DFT results

1. prereaction complex for gas-phase formation of Ti(NH2)4 and HF from Ti(NH2)3F and NH3 by protonolysis, spin singlet: ωB97X-D3(BJ) interatomic distance R(Ti-F) for the bond cleaved during the reaction 1.81 Å, bond order (Mayer) of the Ti–F bond broken on going from reactants to products 0.84, interatomic distance R(H-N) for the bond cleaved during the reaction 1.01 Å, bond order (Mayer) of the H–N bond broken on going from reactants to products 0.97, d(Ti–N) for the bond formed by the reaction 2.36 Å, Mayer bond index of the Ti-N bond that the reaction creates 0.27